First-principles data

Zn9O8(OH)F (001) [C2] by HSE06, as a correction to r2SCAN+rVV10 -> ionisation energy by HSE06 6.59 eV, electron affinity by HSE06 at the most stable face 3.96 eV
BeGe20Si10N40 [Pm] by r2SCAN meta-GGA -> formation energy -0.5 eV per atom